Calculated properties

Compound; Space group; Case; Theory; Remark; Result
interstitial O in amorphous In-Ga-Zn oxide (In:Ga:Zn = 3:1:1); -; Fermi level at the conduction band minimum, against ½O2; HSE06 (relaxed in HSE06); "a learned potential made the glass; not checked against measurements, and a related check on crystals missed"; "standard deviation of the defect formation energy across sites (q = 0) 0.20 eV; standard deviation of the defect formation energy across sites (q = -1) 0.25 eV; standard deviation of the defect formation energy across sites (q = -2) 0.40 eV"
β-silicon nitride; -; silicon on the nitrogen site complexed with a nitrogen monovacancy (SiN–VN), charge -1, spin 1/2, on the N site with 3 Si at a mean 1.74 Å and the N site with 3 Si at a mean 1.74 Å, about C1 symmetry, nucleus: N with 3 Si at 1.73 to 1.74 Å, 6.03 Å from the atom with the most spin; r2SCAN on HSE06 geometries; "this charge is never the stable one; in a test radical the isotropic part was over 25% off the all-electron value"; "a_iso(¹⁴N) 8.32 MHz; ¹⁴N dipolar HFCC A_dip (A∥ = A_iso + 2A_dip) 0.77 MHz"
reaction Mo((CH3)3CN)2(CH3)Cl* + H* → Mo((CH3)3CN)2Cl* + CH4* on Mo(110); -; -; harmonic transition-state theory on optB88-vdW//rev-vdW-DF2; "the same calculation in rev-vdW-DF2 missed its lab check on barriers; further bonds break past the saddle"; log10 kb (s⁻¹ per site, unit coverages) at 300 °C 3.0
orthorhombic Y2Ir3Ge5; Ibam; r2SCAN-relaxed structure, c < a < b; r2SCAN + spin-orbit coupling + Boltzmann transport with a constant relaxation time; the same calculation in r2SCAN missed its lab check on Hall coefficients for a constant mean free path; "weak-field ordinary Hall coefficient at 295 K with the magnetic field along the a axis 5.44 ×10⁻¹⁰ m³/C; ordinary Hall coefficient for B ∥ b and ωcτ ≪ 1 at 295 K (RH < 0 for electrons) 0.114 ×10⁻¹⁰ m³/C; low-field ordinary Hall coeff. (295 K, B ∥ c, n-type negative) 19.0 ×10⁻¹⁰ m³/C; 295 K ordinary Hall coeff. (low field, avg. over directions, − for electrons, + for holes) 8.18 ×10⁻¹⁰ m³/C"
amorphous InGaZnO4 of low density (4.75 g/cm³); -; "O atom (neighbours Ga at 1.76 Å (which has 4 O), Zn at 1.96 Å (3 O), Zn at 1.97 Å (3 O); 2.61 Å from the defect) at an O vacancy holding two H (charge 0; as two H on metals; the missing O was bonded to 1 In and 3 Zn; nearest metals Zn at 1.9 Å, In at 2.0 Å, Zn at 2.1 Å, Zn at 2.9 Å and Zn at 3.1 Å)"; HSE06 on r2SCAN geometries; "such values missed their lab check; a learned potential made the glass"; "¹⁷O NMR quadrupolar coupling parameter C_Q -3.63 MHz; asymmetry ηQ of the quadrupole coupling tensor 0.48"
bare CoSi2(111) slab whose topmost trilayer is Si–Co–Si; -; "N atom (bonded to 2 C and Si, and to Si of the surface; one of 2 alike) of intact adsorbed SiH2(NMe2)2, at a coverage of 0.91/nm²"; PBEsol ΔSCF on r2SCAN+rVV10 geometries; "its lab check passed, but had no case like this; partly dissociated, with a bond stretched by over 18%"; N 1s XPS peak position on a Fermi-referenced binding-energy scale calibrated with one measured line 398.88 eV
TiSi2 thermal ALD (Ti(C6H6)2 → SiHCl3 → H2) on Si-terminated C54-TiSi2(111); -; doses: 10 Pa for 2 s then 100 Pa for 10 s then 100 Pa for 10 s, with 5 s purges; a mean-field microkinetic model on RPBE//rev-vdW-DF2 (worse than guessing on published processes); "this model missed its lab check; the model has no sink for the precursor's carbon, so any that stays limits growth; saturation is unsure, as dense layers rebuild the surface; no growth of TiSi2; that may be false, as this functional puts deposition too far uphill"; "net number of Si atoms deposited per unit area per cycle at 100 °C 0.00 atoms/nm²; net number of Ti atoms deposited per unit area per cycle at 100 °C 0.00 atoms/nm²; net number of Si atoms deposited per unit area per cycle at 200 °C 0.00 atoms/nm²; net number of Ti atoms deposited per unit area per cycle at 200 °C 0.00 atoms/nm²"
gas-phase reaction ZnCl(NHiPr) → ZnHCl + HN=CMe2; -; -; transition-state theory on CCSD(T)//PBE0-D3(BJ); not checked against measurements; "log10 of the high-pressure-limit rate constant in s⁻¹ at 200 °C -5.0; log10 of the high-pressure-limit rate constant in s⁻¹ at 300 °C -1.8; log10 of the high-pressure-limit rate constant in s⁻¹ at 400 °C 0.4"
the reaction SiH3N(CH3)2* → SiH2N(CH3)2* + H* on Ni-terminated δ-Ni2Si(100) (axes b < a < c); -; -; RPBE//rev-vdW-DF2; not checked against measurements; reaction energy for separately adsorbed reactants and products -0.50 eV
gaseous Si(OH)3(OMe)⁺; -; doublet, cation of: trihydroxy(methoxy)silane; ωB97X-D3(BJ); -; "distance from the Si centre to the nearest ligand O atom 1.593 Å; center-to-ligand d_max(Si–O) 1.802 Å; θ_min(O–Si–O) 99 °; widest O–Si–O angle 118 °"
an O vacancy near the interface of amorphous HfO2 on amorphous Al2O3; -; 0.5 Å into the amorphous HfO2 from interface 2, at a site bonded to 1 Al + 3 Hf; TASK; "one site in one model; not converged with the cell's size; a lower structure may be missing; the same calculation in HSE06 missed its lab check"; E(+2/0) − EV, with EV of amorphous HfO2 3.58 eV
the reaction Ti(CH3)(NH)Cl3* + H* → Ti(NH)Cl3* + CH4* on N/Ti-terminated TiN(100); -; -; RPBE//rev-vdW-DF2; -; activation energy Ea (reference: reactants adsorbed separately) 1.10 eV
Ti at the Σ13 (320)[001] symmetric tilt grain boundary in fcc Cu; -; substituting for Cu 2.5 Å from the boundary plane, one solute atom per 0.69 nm²; r2SCAN; this method missed its lab check; ΔE_seg (bulk Cu substitutional reference, negative = exothermic segregation) 0.03 eV
amorphous mixed oxide of indium, gallium and zinc in the atomic proportions 3:1:2; -; "In atom (with a share of the trapped electrons; neighbours O at 2.22, 2.25, 2.28 and 2.35 Å; nearest metal In at 3.03 Å; 1.52 Å from the defect) at an O vacancy (charge 0; the missing O was bonded to 2 In and 1 Ga; nearest metals In at 1.5 Å, In at 1.6 Å, Ga at 2.9 Å, Ga at 3.1 Å and In at 3.4 Å)"; r2SCAN ΔSCF; "not checked against measurements; a learned potential made the glass; it may ionize in a larger cell; includes a lasting rearrangement of the glass"; EB(In 3d) − ⟨EB(In 3d, defect-free film)⟩ -0.38 eV
bixbyite indium oxide; Ia-3; carbon dopant on an oxygen site complexed with an oxygen monovacancy (CO–VO), charge +1, spin 1/2, about C1 symmetry, nucleus: O with 4 In at 2.16 to 2.21 Å, 2.93 Å from the atom with the most spin; r2SCAN on HSE06 geometries; this charge is never the stable one; "CQ(¹⁷O) 1.01 MHz; net spin within the atom's Voronoi cell 0.049 electrons"
the reaction Al(N(CH3)2)3* + CoCl2* → Al(N(CH3)2)3Cl* + CoCl* on Al/Co-terminated CoAl(110); -; -; r2SCAN+rVV10//rev-vdW-DF2; "the same calculation in rev-vdW-DF2 missed its lab check; the energy of spin polarization is rev-vdW-DF2's; may be too high, as its change with spin is borrowed; the barrier may be far too high, as the path may not begin at the reactant's lowest pose; the slab's lower magnetic state isn't used"; activation energy Ea (reference: reactants adsorbed separately) 1.28 eV